First-principles data

LAK with a full core hole on r2SCAN geometries run on InGaZnO4 in a low-density amorphous state at 5.53 g/cm³, O atom (neighbours Ga at 1.86 Å (which has 4 O), Ga at 1.88 Å (4 O), In at 2.13 Å (5 O)), non-defective cell, melt-quench realization 4, spectrum broadened by 1 eV, photon energies calibrated using the experimental ZnO peak (remark: not checked against measurements; a learned potential made the glass) finished: O K-edge peak absorption cross section (single peak) = 1.28 Mb